A gain peak (mostly the symmetric C-H stretch of CH3 bonded to Ga) in the infrared difference spectrum (after less before, reacting groups only, field normal to the surface, 20 cm-1 line width) of the step O-SiMe3* + GaMe3 → O-GaMe2* + SiMe4 (earlier: SiMe3(NMe2) binds at O-H and loses NMe2 as HNMe2) on α-cristobalite SiO2(101) with 4.9 single silanols per nm² (1.6 nm² cell) was studied in r²SCAN+rVV10 (remark: such values missed their lab check in r2SCAN+rVV10; the product may have lower forms), where its harmonic vibrational frequency equals 3027 cm-1.